r²SCAN+rVV10 predicts that Co_6 on clean W-terminated WC(0001) (lowest heaped or upright form) has a minimum Co–Co distance within the cluster of 2.27 angstrom, a closest contact with a surface W atom of 2.43 angstrom, a Q_Bader of the cluster of -1.06 e, a cluster net spin magnetic moment from Hirshfeld analysis of 10.2 μ_B and an adhesion energy of the cluster to the support, without cluster relaxation energy (positive = attractive) of 14.35 eV.